zinc carbodiimide (I-4m2, No. 119) by DFT-PBEsol => minimum optical phonon frequency ω_min at the Γ point (imaginary modes negative) 184.2 cm-1, average high-frequency dielectric constant 3.691, polarization-averaged long-wavelength refractive index 1.921, optical anisotropy Δn (ne − no) 0.659
Ag2CdGeS3Se (Cm, No. 8) by DFT (r2SCAN) => volume 23.8 Å^3/atom
Ge3Ga3Sb3SeS2 (P31m) by PBEsol+D3(BJ) (remark: doubtful: it relaxed to a cell whose proportions differ from the given one's by over 8%) => volume 24.1 Å^3/atom
LaGaSe2 (P2_1, No. 4), (001) biaxial strain, ε = +3% by B1WC => calculated band gap 1.29 eV
SrOsRuO6 (P312, No. 149) by revTPSS => formation energy referenced to the P-31m phases of SrRu2O6 and SrOs2O6 -25.35 meV per atom
TaNi5 (F-43m), +1.2% uniaxial strain along [111] by DFT (r2SCAN) => volume 11.6 Å^3/atom
CdI2-type palladium ditelluride, +1% axial strain in the [11-20] direction by DFT (r2SCAN) => average DOS within approximately ±0.2 eV of the Fermi level 0.461 states/eV per atom, mean Fermi velocity ⟨vF⟩ 6.488 10⁵ m/s, total energy per atom referenced to zero strain 0.663 meV per atom, uniaxial stress (tension positive) 0.845 GPa
Ga3AlN2Sb2 (R3m, No. 160) by HLE17 (remark: doubtful) => average DOS within approximately ±0.2 eV of the Fermi level 0.250 states/eV per atom
Sc2SiGeSe6 (R3, No. 146) by DFT (LDA) => maximum phonon frequency at Γ (simulation cell) 456.4 cm-1, formation energy referenced to the R-3 phases of ScSiSe3 and ScGeSe3 0.371 meV per atom
Sc2GaAlN4 (C2/m, No. 12), at 2 GPa by DFT (r2SCAN) => longest Ga–X distance (X = first-shell neighbor) 2.138 Å, relative volume variation -0.857 %
HfIr2Ga (I4/mmm, No. 139), (001) biaxial strain, ε = -0.8% by DFT (r2SCAN) => minimum optical phonon frequency ω_min at the Γ point (imaginary modes negative) 122.8 cm-1
CdZn2HgSe3Te (Cm, No. 8) by LAK (remark: doubtful: it includes the strain energy of another functional's geometry) => formation energy referenced to the Cm phases of CdZn3Se3Te and CdHg3Se3Te 2.377 meV per atom
Hf2CTe (R-3m, No. 166) by DFT-PBEsol => ν_VRH 0.249, vL (polycrystal) 4.773 km s⁻¹, S-wave velocity of the polycrystalline material 2.759 km s⁻¹, θD from the mean sound velocity 352.4 K
In2Al4N3As3 (P3m1, No. 156) by PET-MAD-S 1.6 (machine-learned potential) => K0 94 GPa
CrPdFe2Ni2 (Imm2, No. 44) by DFT (r2SCAN) (remark: not the ground state; doubtful: two programs disagree under PBEsol) => net magnetization 1.89 μB/atom
ZrCo3Al2 (P4/mmm) by DFT (r2SCAN) => volume 12.8 Å^3/atom